TM gives the (001) Ta2WC3 surface in I4/mmm, tetragonal (slab thickness = 19.8 Å) (remark: doubtful: it includes the strain energy of another functional's geometry) a γ_surf of 1.62 J/m².